r²SCAN+rVV10 run on OH-terminated amorphous HfO2 (6.7 OH nm⁻²), reaction O-H* + Y(MeCp)3 → O-Y(MeCp)2* + MeCpH (Y(MeCp)3 = tris(methylcyclopentadienyl)yttrium) at a full inhibitor layer of butanethiol (bound by BuSH + OH* → C4H9S* + H2O; 3.3 per nm²), less one molecule per cell,, in-plane cell area 1.19 nm² (remark: not checked against measurements; one patch of a glass that a learned potential made; the separated products may be too high) finished: energy of the separated products relative to the separated reactants = -0.21 eV
HSE06-D3(BJ)//r²SCAN+rVV10 run on OH-terminated amorphous SiO2 (4.1 OH nm⁻²), reaction O-H* + Co(iPr-amd)2 → O-Co(iPr-amd)* + HiPr-amd (Co(iPr-amd)2 = bis(N,N'-diisopropylacetamidinato)cobalt), in-plane cell area 1.45 nm² (remark: not checked against measurements; one patch of a glass that a learned potential made; the slab has a lower form) finished: energy of the separated products relative to the separated reactants, with surface annealing = -0.53 eV
optB88-vdW//r²SCAN+rVV10 run on bare TiN(100), reaction Ru(EtCp)(NC4H4) → C11H12NRu* + H* (by C-H scission, on the surface's metal atoms; Ru(EtCp)(NC4H4) = (ethylcyclopentadienyl)(pyrrolyl)ruthenium), 1.16 nm² cell (remark: not checked against measurements) finished: reaction energy before product desorption, relative to the separated reactants = -1.55 eV
optB88-vdW//r²SCAN+rVV10 run on 0.25 ML O(hcp)/Ru(0001) in the (2×2) phase, reaction [C6H5N]* + Hf(NMe2)4 → NMe2* + [C6H5N]Hf(NMe2)3 (Hf(NMe2)4 = tetrakis(dimethylamido)hafnium) at a full inhibitor layer of aniline (bound by aniline → C6H6N* + ½ H2; 4.0 per nm²), less one molecule per cell,, in-plane cell area 1.76 nm² (remark: not checked against measurements; what leaves is a radical) finished: energy of the separated products relative to the separated reactants = 1.90 eV
rev-vdW-DF2//r²SCAN+rVV10 run on clean tungsten (110) surface, reaction HfCpCl3 → Hf(C5H5)Cl2* + Cl* (HfCpCl3 = trichloro(cyclopentadienyl)hafnium) at a full inhibitor layer of aniline (bound by aniline → C6H6N* + ½ H2; 2.7 per nm²), in-plane cell area 1.48 nm² (remark: not checked against measurements) finished: reaction energy before product desorption, relative to the separated reactants = -0.68 eV
r²SCAN+rVV10 run on bare Cu(111), reaction C7H5O2* → C7H5O* + O* at a full inhibitor layer of benzoic acid (bound by PhCOOH → C7H5O2* + ½ H2; 5.4 per nm²), 1.48 nm² cell (remark: this method missed its lab check on layers' densities and losses; other bonds change too; the products may lie far above their lowest places) finished: energy of reaction to the adsorbed products = 2.00 eV